At the DFT (PBEsol) level, stannite Cu2HgSnSe4 [No. 121] shows a formation energy per atom of -0.26 eV/atom.
At the r2SCAN meta-GGA level, orthorhombic B3P2As [No. 44] shows a formation energy per atom of -0.36 eV/atom.